Simulation summary

Q: What does PET-OMat-S (machine-learned potential) give for TiWCu in P4/nmm, tetragonal?
A: The C44 is 83.58 GPa, the Poisson's ratio (Voigt–Reuss–Hill average) is 0.304, the vL (polycrystal) is 5.063 km s⁻¹, the transverse elastic wave velocity in the polycrystal is 2.688 km s⁻¹ and the θD from elastic constants is 364.3 K.

Task: estimate the vdW-DF-cx result for manganese replacing molybdenum (next to 8 Mo) in NbMo3 in Fm-3m, cubic (dopant: Mn, 16.7%) (remark: doubtful: the average over energy may be far from the value at the Fermi level itself, and can even change the other way).
Answer: D(E) averaged from about 0.4 eV below to about 0.4 eV above EF 0.725 states/eV per atom

Q: What does DFT-HSE06 give for hafnium replacing yttrium (site 2 of 3) in LaY5N6 in C2/m, monoclinic (site fraction 1/20)?
A: The theoretical largest energy gap near the Fermi level is 1.024 eV and the theoretical energy of the lowest unoccupied state relative to the highest occupied state is 0.000 eV.

Q: What does optB86b-vdW give for a NiBiSe(001) slab in P213, cubic (t_film = 9.2 Å) (remark: doubtful: it includes the strain energy of another functional's geometry)?
A: The surface energy γ is 0.70 J/m2.

Task: estimate the DFT-r2SCAN result for a Ta4VMn5(101) slab in P4/mmm, tetragonal (t_film = 8.8 Å).
Answer: electron work function 3.86 eV

Q: What does GW (G₀W₀@r2SCAN) give for a neutral As vacancy (site 1 of 2) in B4PAs2Sb in R3m (32-atom cell) (remark: doubtful: the cell, or its vacuum, may be too small for this result)?
A: The theoretical largest energy gap near the Fermi level is 1.254 eV and the theoretical energy of the lowest unoccupied state relative to the highest occupied state is 1.254 eV.

Task: estimate the r2SCAN+D3(BJ) result for Hg3Mg2S4Se in Imm2.
Answer: D(E) averaged from about 0.4 eV below to about 0.4 eV above EF 0.228 states/eV per atom

Task: estimate the HSEsol result for CrCu8 in I4/mmm, tetragonal.
Answer: theoretical energy gap 0.00 eV

Task: estimate the DFT-PBEsol result for Ni2InGa2 in P-3m1, trigonal.
Answer: D(E) averaged from about 0.2 eV below to about 0.2 eV above EF 0.322 states/eV per atom

Q: What does DFT-HSE06 give for a neutral palladium-on-gold antisite (12-fold site) in La2Pd2Au3 in C2/m, monoclinic (28 atoms/cell)?
A: The D(E) averaged from about 0.4 eV below to about 0.4 eV above EF is 0.374 states/eV per atom.

Task: estimate the DFT-HSE06 result for YRhZn4 in F-43m, cubic.
Answer: theoretical largest energy gap near the Fermi level 0.484 eV and theoretical energy of the lowest unoccupied state relative to the highest occupied state 0.484 eV

Q: What does DFT-r2SCAN give for a neutral phosphorus-on-germanium antisite in PbGeP2O8 in C2/c, monoclinic (48 atoms/cell)?
A: The theoretical largest energy gap near the Fermi level is 3.328 eV and the theoretical energy of the lowest unoccupied state relative to the highest occupied state is 0.690 eV.

Q: What does DFT-PBEsol give for a Cu2HgSiS3Se(010) slab in Cm, monoclinic (t_film = 7.8 Å)?
A: The conduction band minimum below the vacuum level is 4.42 eV.

Q: What does DFT-HSE06 give for La4Sn3 in I-43d, cubic?
A: The bulk modulus K is 49 GPa.

Q: What does DFT-PBEsol give for cobalt replacing copper (site 4 of 5) in Pt6Cu5 in P1, triclinic (site fraction 1/15)?
A: The D(E) averaged from about 0.4 eV below to about 0.4 eV above EF is 0.815 states/eV per atom, the spin polarisation of the electronic states near the Fermi level is -12.66 %, the net spin magnetisation per cell is 2.924 μ_B and the maximum local spin moment is 1.937 μ_B.

Task: estimate the PET-OMAD-S+D3(BJ) (machine-learned potential) result for a neutral sulfur self-interstitial in Hf3S4Se2 in P31m, trigonal (27-atom cell, chemical potentials of the pure elements).
Answer: energy of formation 1.31 eV

Q: What does DFT-PBEsol give for a (110)-cut slab of Cs2TcBr6 (approximately 11 Å thick, indexed in the ordered unit cell, with I on the outermost Br sites)?
A: The theoretical energy gap is 0.00 eV.

Task: estimate the DFT-HSE06 result for Cd5ZnS4Se2 in Pmm2.
Answer: theoretical largest energy gap near the Fermi level 1.879 eV and theoretical energy of the lowest unoccupied state relative to the highest occupied state 1.879 eV

Q: What does DFT-HSE06 give for antimony replacing germanium in SrMgGe in Pnma, orthorhombic (site fraction 1/8)?
A: The theoretical largest energy gap near the Fermi level is 0.457 eV and the theoretical energy of the lowest unoccupied state relative to the highest occupied state is 0.000 eV.

Q: What does rVV10 give for LaYO2Te in I4mm?
A: The direction-averaged hole mass mh (harmonic mean) is 0.489 m_e.

Task: estimate the DFT-r2SCAN result for an AlBAs2(100) slab in P-4m2, tetragonal (t_film = 5.5 Å).
Answer: theoretical energy gap 0.00 eV

Task: estimate the r2SCAN+SOC result for a neutral missing phosphorus atom (site 1 of 2) in In3N2P in P3m1, trigonal (36 atoms/cell).
Answer: D(E) averaged from about 0.4 eV below to about 0.4 eV above EF 0.093 states/eV per atom

Q: What does optB86b-vdW give for ScZr2N3 in P-3m1?
A: The D(E) averaged from about 0.2 eV below to about 0.2 eV above EF is 0.271 states/eV per atom.

Q: What does DFT-HSE06 give for lanthanum replacing yttrium (3-fold site) in Y2PTe in R3m, rhombohedral (site fraction 1/14)?
A: The substitutional energy is 0.09 eV.